DFT results

tetragonal LiTa3Os4 (I4/mmm), (1 0 1) face by DFT (r2SCAN) → work function 4.26 eV
orthorhombic Y5Co4Al3 (Pmc21) by DFT (r2SCAN) → net magnetic moment μ 0.00 μ_B/atom
triclinic Lu7AgGe4O20 (P-1) by DFT (r2SCAN) → cell volume per atom 13.4 Å^3/atom
CsBa2Au5 (Cmcm), (010) surface by DFT (r2SCAN) → surface energy per unit area 0.06 J m⁻²
orthorhombic RbInO2 (Pbca), carriers: electrons by HSE06 with spin-orbit coupling where it matters, at 300 K → electron density-of-states effective mass (HSE06) 0.36 m_0
tetragonal CaNi2Ga2 (I4/mmm) by DFT (r2SCAN) (remark: the magnetic order is undecided) → net magnetic moment μ 0.00 μ_B/atom
hexagonal KSc12Mg12B42 (P6/mmm) by r2SCAN+rVV10 → D_calc 2.78 g cm⁻³, energy relative to competing phases 30 meV per atom, cohesion energy 5.59 eV/atom, N(EF) 0.19 per eV per atom
CaLaNiTaO6 (P21) by r2SCAN+U → incompressibility 164 GPa
trigonal KY3Hf4Sb2Te2O24 (P-3) by DFT (r2SCAN) → E_f -2.71 eV/atom
cubic Y4Au3ZnPb4 (P-43m) by DFT (r2SCAN) → net magnetic moment μ 0.00 μ_B/atom
orthorhombic MgRe2N4 (Pnnm), (4 0 1) face by DFT (r2SCAN) → surface energy per unit area 2.18 J m⁻²
Mg31BAsSe31 (R3m) by HSEsol → net magnetic moment μ 0.00 μ_B/atom